{"formula": "4H-silicon carbide", "sg": "P6₃mc", "case": "Ti in an interstitial position, 4H polytype, charge +1, spin 3/2, about C3v symmetry, nucleus: C with 4 Si at 1.86 to 1.89 Å, 3.94 Å from the atom with the most spin, mean of 3 alike", "xc": "DFT-HSE06", "A(¹³C) principal value (smallest in magnitude) [MHz]": 4.25, "A(¹³C) principal value (second largest in magnitude) [MHz]": 4.43, "largest-magnitude principal value of the ¹³C hyperfine tensor [MHz]": 5.28, "core-polarization contribution to the ¹³C isotropic hyperfine coupling constant [MHz]": 0.01}
{"formula": "B2 ruthenium aluminide", "sg": "Pm3̄m", "case": "substitutional Fe impurity at the Al site", "xc": "DFT-r2SCAN", "remark": "not checked against measurements", "defect relaxation volume [Å3]": -1.0, "local magnetic moment on the solute atom [μ_B]": 2.8, "total magnetization change on defect formation [μ_B]": 3.2, "rate of change of formation energy with (001) in-plane biaxial tensile strain [meV/%]": 15, "formation energy change per unit tensile strain under [100] uniaxial stress [meV/%]": 5}
{"formula": "SiHF₂* → SiHF* + F* on the Si-terminated TaSi₂(101̄2) surface", "xc": "r2SCAN+rVV10//rev-vdW-DF2", "remark": "not checked against measurements; the surface itself rearranges", "reaction energy with each species adsorbed separately [eV]": 0.04}
{"formula": "Si–Si bond scission in SiH(SiH₃)₂-SiH₃ (Si cluster model) by aqueous F⁻ in the presence of NH₄⁺", "case": "with 3 extra water molecules treated explicitly, 1 mol L⁻¹ preassembled etchant, via an associative pathway", "xc": "LC-ωPBE-D3(BJ)/SMD//B3LYP-D4", "remark": "this method missed its lab check", "free energy of the pre-reaction complex with respect to the isolated reactants at 25 °C [kJ mol⁻¹]": 25.9, "ΔG of TS1 for Si-F bond formation at 25 °C with respect to the separate reactants [kJ mol⁻¹]": 76.7, "free-energy difference at 25 °C (first intermediate, an adduct, minus separated reactants) [kJ mol⁻¹]": 69.3, "Gibbs energy of the second transition state relative to the separated reactants (Si-O forms and Si-Si breaks, 25 °C) [kJ/mol]": 140.0, "ΔG(separated reactants → Int2) at 25 °C, with the bond cleaved and a new substituent on the central atom [kJ mol⁻¹]": 137.6, "free energy of the third activated complex (H transfer) relative to the sum of the individual reactant free energies at 25 °C [kJ mol⁻¹]": 131.6}
{"formula": "Ge(100)-(2×1) with two H per dimer, one on each dimer atom", "case": "methylsilane adsorbed, 1.28 nm² supercell, gas pressure 10 Pa", "xc": "transition-state theory on optB88-vdW//r2SCAN+rVV10", "remark": "not checked against measurements", "common logarithm of the fraction of sites occupied by the intact molecule at equilibrium at 250 °C, disregarding reactions": -8.4}
{"formula": "gas-phase dissociative electron attachment e⁻ + Mg(iPr)Cl → Mg(iPr)⁻ + Cl", "xc": "CCSD(T)//ωB97X-D3(BJ)", "remark": "not checked against measurements", "E_th (thermochemical, 0 K) [eV]": 3.88}
{"formula": "β-silicon nitride", "case": "pair made of a substitutional C impurity at the Si site and the N vacancy, charge +3, on the N site with 3 Si at 1.73 Å, atom: Si with 3 N at 1.65 to 1.66 Å, 2.4 Å from the defect", "xc": "r2SCAN ΔSCF", "remark": "such values missed their lab check; the frozen core may make Si's shifts 10 to 20% too large", "Si 2p BE shift vs. pristine crystal [eV]": 2.04, "initial-state component of the silicon 2p XPS chemical shift, referenced to the defect-free host [eV]": 2.14, "ΔE_B(Si 2p) due to final-state effects (vs. the pristine host) [eV]": -0.10}
{"formula": "gaseous Al(acac)I2", "case": "acac: acetylacetonate", "xc": "PBE0-D3(BJ)", "electric dipole moment [D]": 7.25, "orbital energy of the HOMO, ε_HOMO [eV]": -7.00, "calculated HOMO–LUMO energy gap [eV]": 4.45, "ZPE [kJ mol⁻¹]": 305.0, "standard molar entropy at 298 K [J/(mol K)]": 481}
{"formula": "hydrogenated amorphous silicon (a-Si:H) containing 10% hydrogen (H₁₂Si₁₀₈ supercell)", "case": "one CH4 molecule, energetically preferred site in one glass model, centered 2.25 Å from the nearest atom of the unperturbed network, closest approach H–H at 2.07 Å, guest at rest", "xc": "r2SCAN+rVV10", "remark": "a learned potential made the glass", "13th highest harmonic frequency of the guest (host atoms fixed) [cm-1]": 200, "14th highest harmonic frequency of the guest (host atoms fixed) [cm-1]": 160, "15th highest harmonic frequency of the guest (host atoms fixed) [cm-1]": 110}
{"formula": "hydroxylated α-cristobalite SiO₂(101) surface with a single-silanol density of 4.9 OH/nm²", "case": "etch step (*O)3Si(CH3) + F(g) → (*O)3Si(CH2•) + HF(g) (F• taking H), 1.63 nm² supercell", "xc": "r2SCAN+rVV10", "remark": "not checked against measurements", "energy of reaction between the separated reactants and the separated products [eV]": -1.45, "ΔE_rxn (separated reactants → adsorbed products, before desorption) [eV]": -2.07, "ΔE_des of the gaseous product [eV]": 0.62}
{"formula": "bare C54-TiSi₂(001) slab", "case": "tricarbonyl(2,3-dimethylbutadiene)ruthenium adsorbed, surface cell area 1.57 nm²", "xc": "r2SCAN+rVV10", "remark": "the slab has a lower form", "shift in the slab cell's dipole moment caused by adsorption (positive end towards vacuum counted as positive) [e Å]": -0.05, "adsorption-induced change in work function, ΔW [eV]": 0.04, "ZPE correction to the adsorption energy [eV]": -0.04, "harmonic entropy change of adsorption, ΔS_ads(250 °C, 1 bar) [J/(mol K)]": -263}
{"formula": "gaseous Ni(O)H", "case": "name: hydridooxonickel", "xc": "B2GP-PLYP-D3(BJ)//ωB97X-D3(BJ)", "remark": "not checked against measurements", "E(neutral) − E(anion) at the anion's equilibrium geometry [eV]": 2.99}
{"formula": "Cl substituting for O in a stack of amorphous Al₂O₃ sandwiched between W(110) electrodes, with 6.2 nm⁻² of excess O", "case": "1.8 angstrom from the electrode's outer atomic plane at interface no. 1, bonding partners 1 Al and 3 W, 8.8×10¹³ per square centimetre", "xc": "DFT-PBEsol", "remark": "one site in one model; the defect moves or rebonds away from this site; includes a wider rearrangement of the stack; another form of the defect shifts it differently; only its sign was checked against measurements", "change in n-type Schottky barrier height, ΔSBH_n (positive with rising EWF) [eV]": 0.71}
{"formula": "the gas-phase dissociative electron attachment e⁻ + IrMeCl2 → IrMeCl + Cl⁻", "xc": "ωB97M-V//ωB97X-D3(BJ)", "remark": "not checked against measurements; a ground state's spin is unsure", "E_th (thermochemical, 0 K) [eV]": -0.02}
{"formula": "gaseous acetonitrile (MeCN)", "case": "C atom (bonded to N and C), isolated molecule", "xc": "HSE06 ΔSCF on r2SCAN+rVV10 geometries", "carbon 1s ionisation energy referred to the vacuum level and calibrated against one measured line [eV]": 292.83, "carbon 1s core-electron binding energy shift (ΔCEBE) from C bonded to 4 H in gaseous CH₄ [eV]": 1.99}
{"formula": "wurtzite Al₀.₆₇Sc₀.₃₃N alloyed with La at 8.33% of the cation sites", "case": "(0001) film with ε_xx = ε_yy = +3% in the film plane, one Al₂₈Sc₁₆La₄N₄₈ SQS supercell, all dipoles reversed together via the layered hexagonal structure", "xc": "DFT-PBEsol", "remark": "the same calculation in r2SCAN+rVV10 missed its lab check; real films switch at far lower fields", "intrinsic switching field from the maximum slope of the energy path, forward [MV/cm]": 12.9, "backward intrinsic coercive field (maximum-slope estimate from the switching path) [MV/cm]": 13.1}